Ta2CSeS (space group P3m1) by r2SCAN+rVV10 -> mean Bader basin volume (Ta) 11.6 Å³, mean Bader basin volume (C) 11.9 Å³, mean Bader basin volume (Se) 24.8 Å³, mean Bader basin volume (S) 23.0 Å³
La8Ag2Al (space group C2/m) by DFT (r2SCAN) -> mean Bader basin volume (La) 30.6 Å³, mean Bader basin volume (Ag) 34.7 Å³, mean Bader basin volume (Al) 37.6 Å³
TlCdI3 (space group Pnma) by r2SCAN+rVV10 -> mean Bader basin volume (Tl) 32.1 Å³, mean Bader basin volume (Cd) 18.7 Å³, mean Bader basin volume (I) 43.0 Å³
tetragonal Cu$_5$ZnAl$_2$ intermetallic (space group I4/mmm, tetragonal) by DFT (r2SCAN) -> mean Bader basin volume (Cu) 14.4 Å³, mean Bader basin volume (Zn) 12.2 Å³, mean Bader basin volume (Al) 7.5 Å³
orthorhombic MgZrSn intermetallic (space group Pnma, orthorhombic) by DFT (r2SCAN) -> mean Bader basin volume (Mg) 6.6 Å³, mean Bader basin volume (Zr) 19.9 Å³, mean Bader basin volume (Sn) 39.7 Å³
orthorhombic SrAgSn$_2$ intermetallic (space group Cmcm, orthorhombic) by DFT (r2SCAN) -> mean Bader basin volume (Sr) 20.2 Å³, mean Bader basin volume (Ag) 24.3 Å³, mean Bader basin volume (Sn) 31.5 Å³
monoclinic Ni$_5$(TeO$_3$)$_4$Cl$_2$ (space group C2/c, monoclinic) by r2SCAN+U+rVV10 -> mean Bader basin volume (Ni) 9.3 Å³, mean Bader basin volume (Te) 19.8 Å³, mean Bader basin volume (Cl) 28.4 Å³, mean Bader basin volume (O) 12.7 Å³
triclinic Cu$_2$Fe$_3$Nb(PO$_4$)$_6$ (space group P1, triclinic) by r2SCAN+U -> mean Bader basin volume (Cu) 10.6 Å³, mean Bader basin volume (Fe) 7.5 Å³, mean Bader basin volume (Nb) 9.0 Å³, mean Bader basin volume (P) 2.8 Å³, mean Bader basin volume (O) 15.2 Å³
triclinic vanadium oxide V$_3$O$_7$ (space group P1, triclinic) by r2SCAN+U+rVV10 -> mean Bader basin volume (V) 7.5 Å³, mean Bader basin volume (O) 16.1 Å³
cubic NbMoCr$_4$ intermetallic (space group F$\bar{4}$3m, cubic) by DFT (r2SCAN) -> mean Bader basin volume (Nb) 14.2 Å³, mean Bader basin volume (Mo) 16.7 Å³, mean Bader basin volume (Cr) 12.3 Å³
monoclinic gold bismuth antimonide AuBi$_2$Sb$_2$ (space group C2/m, monoclinic) by r2SCAN+rVV10 -> mean Bader basin volume (Au) 24.6 Å³, mean Bader basin volume (Bi) 30.0 Å³, mean Bader basin volume (Sb) 27.6 Å³
orthorhombic potassium beryllium fluoride K$_2$BeF$_4$ (space group Pnma, orthorhombic) by DFT (r2SCAN) -> mean Bader basin volume (K) 18.4 Å³, mean Bader basin volume (Be) 1.3 Å³, mean Bader basin volume (F) 15.6 Å³
orthorhombic LaCu$_5$Zn$_7$ intermetallic (space group Imm2, orthorhombic) by DFT (r2SCAN) -> mean Bader basin volume (La) 20.7 Å³, mean Bader basin volume (Cu) 13.7 Å³, mean Bader basin volume (Zn) 14.5 Å³
trigonal CoGeTeO$_6$ (space group P$\bar{3}$1c, trigonal) by r2SCAN+U -> mean Bader basin volume (Co) 9.7 Å³, mean Bader basin volume (Ge) 6.0 Å³, mean Bader basin volume (Te) 8.4 Å³, mean Bader basin volume (O) 12.1 Å³
trigonal Ag$_5$HgSbO$_6$ (space group P$\bar{3}$1c, trigonal) by DFT (r2SCAN) -> mean Bader basin volume (Ag) 18.1 Å³, mean Bader basin volume (Hg) 17.8 Å³, mean Bader basin volume (Sb) 9.2 Å³, mean Bader basin volume (O) 11.8 Å³
tetragonal zinc gallium telluride ZnGa$_2$Te$_4$ (space group P$\bar{4}$2m, tetragonal) by r2SCAN+rVV10 -> mean Bader basin volume (Zn) 17.0 Å³, mean Bader basin volume (Ga) 18.2 Å³, mean Bader basin volume (Te) 39.0 Å³
monoclinic zirconium niobium aluminum carbide Zr$_2$Nb$_4$Al$_3$C$_3$ (space group C2/c, monoclinic) by DFT (r2SCAN) -> mean Bader basin volume (Zr) 14.9 Å³, mean Bader basin volume (Nb) 14.8 Å³, mean Bader basin volume (Al) 19.6 Å³, mean Bader basin volume (C) 11.9 Å³
trigonal Ti$_3$CrC$_2$As$_2$ (space group P3m1, trigonal) by DFT (r2SCAN) -> mean Bader basin volume (Ti) 8.9 Å³, mean Bader basin volume (Cr) 9.3 Å³, mean Bader basin volume (C) 13.1 Å³, mean Bader basin volume (As) 20.5 Å³
monoclinic Ti$_4$Co$_2$Ni$_3$ intermetallic (space group C2/m, monoclinic) by DFT (r2SCAN) -> mean Bader basin volume (Ti) 10.0 Å³, mean Bader basin volume (Co) 15.7 Å³, mean Bader basin volume (Ni) 15.1 Å³
tetragonal Ca$_2$PdZn$_3$Al$_4$ intermetallic (space group P$\bar{4}$m2, tetragonal) by DFT (r2SCAN) -> mean Bader basin volume (Ca) 14.3 Å³, mean Bader basin volume (Pd) 28.2 Å³, mean Bader basin volume (Zn) 25.3 Å³, mean Bader basin volume (Al) 14.5 Å³
orthorhombic Sc$_2$PtZn$_2$ intermetallic (space group Cmmm, orthorhombic) by DFT (r2SCAN) -> mean Bader basin volume (Sc) 11.1 Å³, mean Bader basin volume (Pt) 27.3 Å³, mean Bader basin volume (Zn) 18.0 Å³
Nb5GaAs2 (space group I4/mcm) by DFT (r2SCAN) -> mean Bader basin volume (Nb) 15.4 Å³, mean Bader basin volume (Ga) 16.1 Å³, mean Bader basin volume (As) 19.6 Å³
tetragonal Cs$_2$CuICl$_6$ (space group I4/mmm, tetragonal) by r2SCAN+rVV10 -> mean Bader basin volume (Cs) 40.4 Å³, mean Bader basin volume (Cu) 10.3 Å³, mean Bader basin volume (I) 31.5 Å³, mean Bader basin volume (Cl) 31.0 Å³
monoclinic rubidium thallium technetium bromide RbTlTcBr$_6$ (space group C2/c, monoclinic) by r2SCAN+rVV10 -> mean Bader basin volume (Rb) 29.2 Å³, mean Bader basin volume (Tl) 34.4 Å³, mean Bader basin volume (Tc) 13.9 Å³, mean Bader basin volume (Br) 38.5 Å³